Simulation summary

crystal, system, method, remark, thermodynamic charge-state transition energy (+3/+1) from the valence band top of Al₀.₂₅Ga₀.₇₅N [eV], trap level (+3/+1) below EC of Al₀.₂₅Ga₀.₇₅N [eV], "E(+3/+1) − EV, with EV of amorphous Al₂O₃ [eV]", "thermodynamic transition level (+3/+1), energy below the conduction band minimum of amorphous Al₂O₃ [eV]"
Al₂O₃/Al₀.₂₅Ga₀.₇₅N(0001) interface with a nearby nitrogen vacancy, "in Al₀.₂₅Ga₀.₇₅N, 6.1 Å from interface 2 (Al₀.₂₅Ga₀.₇₅N (0001̄), N face, against Al₂O₃), 4 Ga neighbours", hybrid DFT (HSE06), one site in one model; not converged with the cell's size; this method missed its lab check, 0.99, 2.73, 2.04, 3.40